Relaxed structures from a DFT study of interstitial Ni at the In core of the 90° Shockley partial in InP (F-43m)

They can include metastable forms and reference structures, such as a clean host or a free molecule. Learned potentials proposed many of the starting structures, and made any amorphous part.

The defect in the dipole's cell (In288NiP288, charge +3, net moment 1 μB), relaxed in r2SCAN:
577
Lattice="20.4103 -20.5032 0.021 22.9027 20.5032 -0.0398 0 0 16.707" pbc="T T T"
P 11.419 -10.684 0.014
P 25.878 -10.657 0.006
In 21.087 -9.823 0.005
In 28.276 -9.809 0.01
P 21.135 -7.263 0.008
P 28.303 -7.26 0.012
In 16.328 -6.404 0.002
In 23.544 -6.399 0.008
In 30.702 -6.421 0.031
P 30.782 -3.859 0.014
P 37.696 -3.927 -0.002
P 16.466 -3.841 0.006
P 23.689 -3.839 0.004
In 18.921 -2.991 0.01
In 26.096 -2.959 -0.002
P 19.309 -0.449 0.02
In 21.734 0.438 -0.006
P 36.885 2.932 -0.012
P 22.057 2.983 0.002
P 14.986 3.125 0.018
In 17.384 3.916 0.015
In 24.482 3.859 -0.006
P 31.883 6.35 0.035
P 24.592 6.413 -0.002
P 17.438 6.45 0.017
In 34.308 7.234 -0.013
In 12.661 7.271 -0.012
In 19.837 7.287 0.004
In 27.015 7.252 0
P 12.649 9.802 -0.001
P 19.839 9.834 0.009
P 27.047 9.813 -0.009
In 15.046 10.64 0.041
In 22.237 10.69 -0.009
In 29.467 10.655 0
P 22.181 13.247 -0.018
P 29.433 13.221 -0.027
In 17.394 14.03 -0.002
In 24.584 14.093 -0.03
In 31.867 3.771 0.111
P 15.007 13.183 0.095
In 14.648 0.611 0.183
In 33.186 -3.082 0.291
P 33.938 -0.612 0.899
In 12.074 0.575 1.202
P 36.013 -0.628 1.736
In 12.661 -6.302 2.042
P 12.715 -3.692 1.968
P 30.044 -0.498 2.009
In 25.373 0.444 1.998
In 40.868 0.447 2.023
In 6.761 3.901 2.031
In 9.062 7.298 2.049
In 23.229 17.508 2.037
P 22.876 20.059 2.019
P 17.636 -17.509 2.079
In 20.042 -16.648 2.082
P 19.917 -14.096 2.086
P 27.091 -14.066 2.08
In 15.03 -13.274 2.092
In 22.317 -13.237 2.087
P 15.036 -10.691 2.09
P 22.287 -10.684 2.089
P 29.453 -10.673 2.094
In 31.861 -9.881 2.099
In 10.215 -9.796 2.107
In 17.462 -9.83 2.094
In 24.683 -9.818 2.094
P 31.845 -7.35 2.101
P 17.514 -7.26 2.101
P 24.72 -7.266 2.093
P 10.231 -7.203 2.088
In 19.943 -6.41 2.098
In 27.118 -6.416 2.094
P 5.201 -3.852 2.082
P 27.223 -3.861 2.083
P 20.091 -3.848 2.105
In 36.517 -3.14 2.101
In 7.62 -3.002 2.091
In 15.257 -2.954 2.075
In 22.519 -2.972 2.089
In 29.62 -3.037 2.098
P 7.178 -0.455 2.122
P 22.924 -0.43 2.069
In 4.728 0.434 2.076
In 18.236 0.432 2.144
P 4.407 2.978 2.064
P 11.416 3.03 2.053
P 18.49 2.983 2.103
P 25.7 2.988 2.069
In 35.547 3.712 2.075
In 28.159 3.817 2.075
In 20.897 3.855 2.095
In 13.802 3.972 2.095
P 35.51 6.309 2.063
P 20.998 6.408 2.095
P 28.239 6.383 2.082
P 13.838 6.491 2.098
In 30.674 7.222 2.128
In 16.254 7.279 2.106
In 23.403 7.274 2.088
P 16.245 9.818 2.125
P 23.43 9.832 2.083
P 30.703 9.805 2.09
In 18.64 10.669 2.099
In 25.841 10.679 2.077
P 18.588 13.219 2.096
P 25.801 13.242 2.063
In 20.974 14.087 2.074
In 28.214 14.087 2.061
P 20.844 16.643 2.051
In 34.227 -6.529 2.229
P 15.826 -0.443 2.174
P 33.035 2.879 2.249
P 34.167 -3.993 2.414
In 32.35 0.413 2.649
Ni 10.834 1.371 3.453
P 12.037 -0.373 3.859
P 39.583 -0.435 4.041
In 28.821 0.425 4.042
In 37.095 0.426 3.983
P 13.859 -7.19 4.148
In 11.505 -2.932 4.112
P 3.567 -0.461 4.144
P 26.431 -0.44 4.137
In 1.15 0.435 4.136
In 8.377 0.606 4.09
P 36.859 2.968 4.143
In 39.296 3.837 4.121
P 29.489 13.283 4.147
P 24.444 16.642 4.13
In 19.645 17.528 4.127
P 21.242 -17.52 4.169
In 23.629 -16.649 4.172
P 16.28 -14.106 4.173
P 23.51 -14.102 4.176
In 18.698 -13.248 4.173
In 25.895 -13.237 4.177
P 11.421 -10.695 4.188
P 18.678 -10.688 4.176
P 25.857 -10.694 4.181
In 28.249 -9.857 4.181
In 13.831 -9.783 4.168
In 21.09 -9.832 4.178
P 21.138 -7.274 4.18
P 28.249 -7.322 4.183
In 30.661 -6.583 4.195
In 16.311 -6.379 4.185
In 23.544 -6.405 4.179
In 9.01 -6.32 4.178
P 30.639 -4.064 4.171
P 37.71 -3.897 4.203
P 16.423 -3.808 4.196
P 23.681 -3.849 4.175
P 9.002 -3.706 4.165
In 3.941 -3.011 4.165
In 18.897 -2.976 4.187
In 26.087 -2.985 4.169
In 21.773 0.436 4.186
In 14.598 0.48 4.195
P 29.352 2.943 4.186
P 14.909 3.015 4.167
P 22.075 2.984 4.176
P 7.931 3.114 4.152
In 17.331 3.854 4.184
In 24.5 3.852 4.161
In 10.294 4.022 4.203
P 31.878 6.342 4.24
P 17.406 6.405 4.196
P 24.609 6.413 4.169
P 10.275 6.526 4.151
In 34.309 7.219 4.158
In 12.681 7.33 4.189
In 19.81 7.259 4.182
In 27.03 7.266 4.167
P 19.829 9.811 4.183
P 27.07 9.835 4.162
P 12.647 9.855 4.188
In 15.061 10.636 4.221
In 22.226 10.677 4.172
In 29.492 10.699 4.169
P 22.176 13.234 4.161
In 17.4 14.053 4.19
In 24.577 14.084 4.151
P 19.329 -0.439 4.252
In 31.849 3.763 4.332
P 15.03 13.169 4.271
In 32.925 -3.119 4.493
P 32.248 -0.632 5.129
P 30.169 -0.631 5.952
In 11.212 0.695 6.047
P 36.129 -0.499 6.128
In 40.829 0.436 6.134
P 5.216 -3.841 6.248
P 12.722 -3.721 6.243
In 29.581 -3.123 6.244
In 7.628 -2.959 6.239
P 7.214 -0.405 6.152
In 4.758 0.437 6.193
P 4.408 2.978 6.234
In 28.124 3.847 6.247
P 35.56 6.397 6.248
P 25.809 13.244 6.237
In 20.979 14.098 6.246
In 28.223 14.094 6.232
P 20.842 16.656 6.219
In 23.228 17.518 6.214
P 22.867 20.069 6.17
P 17.613 -17.517 6.252
In 20.027 -16.659 6.256
P 19.907 -14.104 6.265
P 27.097 -14.061 6.271
In 15.073 -13.228 6.262
In 22.309 -13.246 6.267
P 15.053 -10.659 6.252
P 22.279 -10.691 6.27
P 29.454 -10.655 6.275
In 31.859 -9.853 6.303
In 10.215 -9.798 6.275
In 17.479 -9.82 6.263
In 24.675 -9.827 6.268
P 17.528 -7.257 6.259
P 24.707 -7.276 6.271
P 31.847 -7.32 6.308
P 10.228 -7.205 6.268
In 19.953 -6.409 6.267
In 27.107 -6.444 6.275
In 12.663 -6.325 6.254
P 20.098 -3.852 6.265
P 27.187 -3.893 6.269
In 22.525 -2.98 6.266
In 36.511 -3.045 6.274
In 15.233 -2.922 6.295
P 22.926 -0.439 6.274
In 18.071 0.439 6.306
In 25.342 0.457 6.254
P 18.475 2.978 6.273
P 25.68 2.999 6.26
P 11.471 3.176 6.302
In 20.892 3.845 6.26
In 35.643 3.837 6.273
In 6.758 3.904 6.276
In 13.897 3.949 6.289
P 20.998 6.403 6.267
P 28.228 6.406 6.263
P 13.853 6.477 6.27
In 30.661 7.248 6.305
In 9.064 7.316 6.254
In 16.26 7.286 6.291
In 23.406 7.268 6.256
P 16.251 9.823 6.309
P 23.435 9.828 6.257
P 30.698 9.824 6.265
In 18.648 10.665 6.272
In 25.847 10.678 6.25
P 18.599 13.211 6.269
In 34.24 -6.516 6.374
P 15.568 -0.367 6.392
P 33.222 2.938 6.429
P 34.193 -3.976 6.488
In 33.847 0.463 6.818
P 10.536 -0.495 8.144
In 29.121 0.433 8.195
In 37.368 0.403 8.161
P 21.24 -17.524 8.34
In 23.627 -16.655 8.346
In 13.841 -9.811 8.347
P 13.888 -7.232 8.323
In 16.33 -6.402 8.348
P 8.861 -3.835 8.344
P 16.467 -3.839 8.341
In 3.971 -2.99 8.342
In 11.294 -2.992 8.267
P 39.758 -0.453 8.264
P 3.629 -0.435 8.313
P 26.629 -0.433 8.267
In 1.165 0.429 8.3
In 21.73 0.44 8.336
In 8.172 0.467 8.34
P 36.886 2.934 8.34
P 7.953 3.018 8.335
P 29.387 2.973 8.313
In 24.483 3.862 8.346
In 39.298 3.851 8.315
P 10.259 6.509 8.341
In 34.307 7.234 8.341
P 27.051 9.82 8.345
In 22.245 10.698 8.346
P 29.439 13.233 8.329
P 22.19 13.256 8.336
In 24.593 14.103 8.326
P 24.466 16.664 8.303
In 19.645 17.496 8.315
P 16.284 -14.094 8.354
P 23.521 -14.101 8.35
In 18.701 -13.239 8.355
In 25.897 -13.198 8.351
P 11.419 -10.683 8.369
P 18.676 -10.678 8.356
P 25.879 -10.654 8.356
In 21.089 -9.823 8.358
In 28.275 -9.801 8.362
P 21.137 -7.264 8.361
P 28.303 -7.254 8.365
In 8.949 -6.404 8.356
In 23.546 -6.399 8.361
In 30.703 -6.419 8.385
P 30.782 -3.856 8.368
P 37.699 -3.921 8.352
P 23.69 -3.839 8.357
In 18.921 -2.988 8.355
In 26.098 -2.96 8.351
P 19.305 -0.446 8.35
P 22.059 2.986 8.354
P 15.026 3.117 8.38
In 17.406 3.921 8.374
In 10.286 3.991 8.396
P 24.594 6.416 8.352
P 31.883 6.35 8.389
P 17.451 6.458 8.375
In 12.67 7.299 8.361
In 19.847 7.294 8.36
In 27.017 7.257 8.353
P 12.655 9.827 8.357
P 19.848 9.842 8.363
In 15.054 10.653 8.399
In 29.47 10.664 8.354
P 15.011 13.195 8.449
In 17.399 14.037 8.352
In 31.866 3.771 8.465
In 33.187 -3.08 8.645
In 14.551 0.612 8.563
P 33.938 -0.611 9.254
In 12.061 0.642 9.834
P 36.013 -0.626 10.089
P 12.753 -3.735 10.301
In 25.371 0.444 10.348
P 22.888 20.063 10.349
P 17.637 -17.508 10.43
In 20.043 -16.648 10.431
P 19.919 -14.095 10.438
P 27.089 -14.052 10.433
In 15.031 -13.274 10.444
In 22.319 -13.237 10.437
P 15.037 -10.692 10.44
P 22.288 -10.683 10.442
In 17.463 -9.829 10.445
In 24.684 -9.818 10.447
P 17.514 -7.258 10.449
P 24.72 -7.266 10.447
P 10.232 -7.199 10.441
In 19.942 -6.408 10.448
In 12.671 -6.328 10.388
P 27.222 -3.861 10.438
P 5.222 -3.835 10.441
In 22.518 -2.971 10.44
In 15.28 -2.949 10.42
P 30.043 -0.497 10.363
P 22.921 -0.429 10.413
In 4.757 0.434 10.436
In 40.876 0.449 10.366
P 4.399 2.977 10.417
P 25.699 2.989 10.422
P 11.449 3.065 10.421
In 35.548 3.711 10.428
In 28.159 3.817 10.428
In 6.744 3.914 10.39
In 13.81 3.984 10.428
P 35.511 6.308 10.416
P 21.005 6.412 10.45
P 28.239 6.385 10.435
In 9.056 7.327 10.421
In 23.408 7.279 10.443
P 23.436 9.837 10.437
P 30.703 9.807 10.443
In 25.847 10.687 10.432
P 18.592 13.224 10.449
P 25.81 13.251 10.418
In 20.978 14.091 10.427
In 28.224 14.102 10.42
P 20.848 16.647 10.404
In 23.233 17.512 10.389
P 29.449 -10.649 10.453
In 31.862 -9.873 10.459
In 10.213 -9.792 10.46
P 31.846 -7.343 10.457
In 27.118 -6.416 10.45
P 20.089 -3.845 10.453
In 36.517 -3.137 10.455
In 7.642 -2.968 10.464
In 29.619 -3.037 10.453
P 7.222 -0.413 10.511
P 15.855 -0.446 10.495
In 18.247 0.433 10.48
P 18.505 2.984 10.461
In 20.906 3.857 10.451
P 13.853 6.504 10.457
In 30.674 7.223 10.482
In 16.263 7.289 10.462
P 16.253 9.826 10.48
In 18.647 10.675 10.453
In 34.228 -6.524 10.584
P 33.035 2.879 10.602
P 34.167 -3.989 10.768
In 32.349 0.413 11.003
P 12.219 -0.43 12.206
In 37.098 0.427 12.335
In 11.599 -2.932 12.444
P 39.587 -0.434 12.386
In 28.818 0.425 12.395
P 21.232 -17.521 12.522
In 23.617 -16.647 12.523
P 16.28 -14.105 12.527
P 23.507 -14.1 12.53
In 18.698 -13.247 12.525
In 25.893 -13.235 12.533
P 11.422 -10.696 12.539
P 18.677 -10.686 12.529
P 25.855 -10.691 12.537
In 28.247 -9.854 12.546
In 13.834 -9.79 12.521
In 21.089 -9.831 12.531
P 21.136 -7.271 12.533
P 28.247 -7.319 12.543
P 13.864 -7.201 12.503
In 16.313 -6.381 12.537
In 23.542 -6.404 12.533
In 9.022 -6.294 12.532
P 30.639 -4.063 12.526
P 16.429 -3.812 12.548
P 23.678 -3.848 12.529
P 9.051 -3.676 12.522
In 3.938 -3.011 12.518
In 18.9 -2.975 12.54
In 26.085 -2.985 12.523
P 3.546 -0.463 12.479
P 26.427 -0.439 12.49
In 1.135 0.434 12.479
In 21.781 0.436 12.536
P 29.352 2.942 12.539
P 14.917 2.985 12.499
P 22.079 2.985 12.534
P 36.86 2.968 12.496
P 7.916 3.132 12.498
In 17.321 3.845 12.536
In 39.297 3.838 12.473
In 24.502 3.854 12.516
In 10.299 3.991 12.495
P 17.408 6.397 12.548
P 24.612 6.415 12.523
P 10.265 6.512 12.501
In 34.309 7.218 12.51
In 12.666 7.322 12.541
In 19.809 7.256 12.536
In 27.033 7.269 12.52
P 12.646 9.85 12.542
P 19.829 9.809 12.536
P 27.075 9.839 12.516
In 22.225 10.676 12.526
In 29.497 10.706 12.523
P 22.175 13.233 12.515
P 29.501 13.292 12.501
In 17.4 14.053 12.543
In 24.575 14.083 12.504
P 24.44 16.641 12.483
In 19.644 17.529 12.479
In 30.66 -6.582 12.552
P 37.709 -3.897 12.556
P 19.343 -0.44 12.593
In 14.661 0.429 12.559
In 8.248 0.623 12.611
P 31.878 6.341 12.593
In 15.059 10.634 12.575
P 15.03 13.167 12.625
In 31.849 3.762 12.685
In 32.924 -3.118 12.848
P 32.247 -0.632 13.484
In 10.937 0.628 14.081
P 30.167 -0.63 14.306
P 36.131 -0.5 14.481
In 40.821 0.434 14.485
P 22.857 20.066 14.517
P 17.609 -17.518 14.607
In 20.022 -16.658 14.61
P 19.905 -14.103 14.618
P 27.09 -14.06 14.63
In 15.073 -13.227 14.618
In 22.307 -13.245 14.62
P 15.052 -10.657 14.611
P 22.277 -10.69 14.624
P 29.454 -10.672 14.634
In 10.216 -9.8 14.626
In 17.478 -9.819 14.617
In 24.674 -9.827 14.624
P 17.525 -7.255 14.616
P 24.705 -7.276 14.626
P 10.23 -7.208 14.618
In 19.951 -6.407 14.622
In 27.105 -6.442 14.632
In 12.668 -6.337 14.61
P 5.204 -3.86 14.598
P 27.185 -3.892 14.624
P 20.095 -3.849 14.622
P 12.739 -3.742 14.607
In 29.58 -3.122 14.599
In 7.62 -2.985 14.583
In 22.523 -2.979 14.621
In 36.51 -3.046 14.628
P 7.046 -0.464 14.575
P 22.924 -0.438 14.632
In 4.646 0.436 14.574
In 25.34 0.457 14.61
P 4.387 2.983 14.589
P 18.471 2.978 14.63
P 25.681 2.999 14.616
P 11.428 3.067 14.574
In 20.888 3.843 14.616
In 28.124 3.846 14.601
In 35.644 3.837 14.626
In 6.741 3.906 14.609
In 13.84 3.889 14.597
P 13.836 6.43 14.611
P 20.996 6.401 14.621
P 28.228 6.405 14.616
P 35.561 6.397 14.601
In 9.067 7.294 14.603
In 16.239 7.263 14.635
In 23.404 7.264 14.61
P 23.431 9.823 14.611
P 30.698 9.822 14.617
In 18.638 10.654 14.624
In 25.843 10.671 14.603
P 18.593 13.202 14.621
P 25.801 13.234 14.59
In 20.972 14.092 14.599
In 28.214 14.08 14.583
P 20.835 16.651 14.572
In 23.221 17.514 14.566
In 31.856 -9.86 14.656
P 31.846 -7.326 14.663
In 34.239 -6.519 14.728
In 15.245 -2.94 14.655
In 18.117 0.434 14.661
In 30.661 7.247 14.657
P 16.242 9.804 14.661
P 34.192 -3.979 14.842
P 15.642 -0.393 14.75
P 33.223 2.937 14.782
In 33.849 0.463 15.171
P 10.481 -0.53 16.303
In 29.12 0.434 16.549
In 37.368 0.402 16.516
In 11.272 -2.994 16.598
P 39.759 -0.455 16.621
P 26.628 -0.432 16.622
P 21.233 -17.524 16.697
In 23.62 -16.652 16.704
P 16.283 -14.094 16.71
P 23.516 -14.099 16.707
In 18.7 -13.239 16.71
In 25.894 -13.201 16.708
P 18.675 -10.678 16.711
In 13.839 -9.806 16.707
P 13.883 -7.224 16.691
In 8.944 -6.424 16.707
P 8.85 -3.861 16.69
In 3.956 -3.004 16.688
P 3.562 -0.453 16.694
In 1.119 0.427 16.667
In 8.143 0.419 16.676
P 7.913 2.973 16.67
P 29.388 2.973 16.667
In 10.245 3.911 16.657
In 39.296 3.85 16.671
P 10.262 6.442 16.686
P 24.452 16.653 16.654
In 19.642 17.492 16.669
